Calculated properties

We ran r2SCAN+rVV10 on HfGaSbO₆ (Pca2₁, orthorhombic) and found that its volume is 10.8 Å³ per atom.
We ran r2SCAN on FeYSi (P4/nmm, tetragonal) and found that its density is 5.20 g/cm³, its energy above competing phases is 53 meV/atom and its states at Fermi level is 0.34 per eV per atom.
We ran r2SCAN+rVV10 on PdFe₂S₄ (C2/m, monoclinic) and found that its formation energy is -0.42 eV per atom.
When the (104) surface plane of Mn₃MoSm₂Ge₄ (P4̄m2, tetragonal) is calculated with r2SCAN, the surface energy is 1.28 J/m².
We ran r2SCAN on RbCe3HgO7 (C2/m) and found that its magnetic moment is 0.00 μB per atom.
When Nb12Mn3Fe (Fm-3) (element: Fe) is calculated with r2SCAN, calibrated, the isomer shift of ⁵⁷Fe is -0.17 mm/s.
When Co₄VO₁₀P (C2, monoclinic) is calculated with r2SCAN+U, the formation energy is -1.76 eV per atom.
We ran r2SCAN+U on SrMn3O4 (Pnma) and found that its calculated least direct gap is 1.79 eV.
When manganic phosphate (C2/c, monoclinic) is calculated with r2SCAN+U, the bulk modulus is 90 GPa.
We ran r2SCAN on the (101̄7) surface plane of Be₄ScC₂N (R3m, rhombohedral) and found that its surface energy is 1.77 J/m².
We ran HSE06 on WNa₄O₅ (C2/m, monoclinic) and found that its calculated band gap is 4.98 eV.
When the (111) surface plane of TcZr (Pm3̄m, cubic) is calculated with r2SCAN, the work function is 3.79 eV.
When FeCsO₂ (P2₁3, cubic) is calculated with HSE06, the calculated least direct gap is 4.91 eV, the density is 4.84 g/cm³ and the energy above competing phases is -119 meV/atom.
We ran PBEsol on the (101̄0) surface plane of AlCr₂Ti₂C₃ (P6₃/mmc, hexagonal) and found that its work function is 4.30 eV.
We ran r2SCAN+rVV10 on NbScF₇ (Cmmm, orthorhombic) and found that its calculated least direct gap is 3.05 eV.
When the (001) surface plane of MoCs₁₀As₁₄O₃SI₂ (P1, triclinic) is calculated with r2SCAN+rVV10, the surface energy is 0.15 J/m².